First-principles data

Formula  Space group  Case  measured  Functional  Remark  Surface energy [J/m2]
trinickel silicide  Pm$\bar{3}$m, No. 221  (111) surface plane, film thickness 8.1 Å  -  DFT-LDA  doubtful: it includes the strain energy of another functional's geometry  2.43
Hf$_{4}$PdCd  C2/m, No. 12  (100) surface plane, film thickness 5.9 Å  -  GGA-PBEsol  doubtful: it includes the strain energy of another functional's geometry  3.04
SnGe$_{2}$Te$_{3}$  Cm, No. 8  (010) surface plane, film thickness 8.5 Å  -  GGA-PBE  doubtful: it includes the strain energy of another functional's geometry  0.16
Ga$_{2}$PSb  Pmn2$_{1}$, No. 31  (100) surface plane, film thickness 8.3 Å  -  PBE+D3  doubtful: it includes the strain energy of another functional's geometry  0.53
Ga$_{3}$ScAl$_{2}$N$_{6}$  P31m, No. 157  (10$\bar{1}$0) surface plane, film thickness 14.5 Å  -  GGA-PBEsol  -  2.08
MnCo  P$\bar{6}$m2, No. 187  (11$\bar{2}$0) surface plane, film thickness 6.1 Å  -  WC  doubtful: it includes the strain energy of another functional's geometry  4.10
Si$_{2}$CGe  P3m1, No. 156  (11$\bar{2}$0) surface plane, film thickness 5.2 Å  -  DFT-LDA  doubtful: it includes the strain energy of another functional's geometry  0.88
WMoNi$_{4}$  C2/m, No. 12  (100) surface plane, film thickness 11.4 Å  -  GGA-PBEsol  -  2.94
titanium  P6/mmm, No. 191  (0001) surface plane, film thickness 9.3 Å  Ti (phase not stated): mean surface energy 1.7 J/m² (high temperature, printed temperature unit doubtful)  GGA-PBEsol  -  2.06
FePdAs2Se2  P21  (100) surface, 5.8 Å film  -  GGA-PBE  doubtful: it includes the strain energy of another functional's geometry  0.77
Ni$_{3}$Au$_{2}$  R$\bar{3}$m, No. 166  (10$\bar{1}$1) surface plane, film thickness 7.0 Å  -  SevenNet-0 (machine-learned potential)  -  1.05
HfZr5N6  C2/m  (010) surface, 9.6 Å film  -  PET-OMAD-S (machine-learned potential)  -  2.76